Computed values

When the initial uptake of (2,4-dimethylpentadienyl)(ethylcyclopentadienyl)ruthenium after the inhibitor aniline (100 Pa; a layer with a one-molecule gap in each cell wherever it stays) on uncovered TiN(100) compared with amorphous SiO2 having an OH density of 4.1 nm⁻² (precursor pressure of 10 Pa) is calculated with transition-state theory on rev-vdW-DF2//r²SCAN+rVV10 (no better than guessing on published processes) (remark: this method missed its lab check on sticking probabilities; first steps on ideal surfaces, not a film's selectivity; one patch of a glass that a learned potential made; the slab has a lower form; this approach missed its lab check on selectivity; uptake on SiO2 is rough; uptake on TiN(100) is rough), the lg of the uptake rate on TiN(100) relative to that on SiO2, at 250 °C is -34.0 and the lg of the uptake rate on TiN(100) relative to that on SiO2, at 350 °C is -29.6.